Compound & Symmetry & System & Theory & Result \\
\hline
monoclinic tantalum selenide TaSe$_{3}$ & P2$_{1}$/m, no. 11 & - & DFT-r2SCAN & transmittance of daylight through a film 10 nm thick 25 %; plasmonic quality −ε1/ε2 at 633 nm 0.00; reflectance at 633 nm 41 %; contrast of the reflectance between polarisations at 633 nm 26 points \\
MgZn7O8 & P3m1 & (21-30) surface & DFT-r2SCAN & surface energy 1.22 J/m2 \\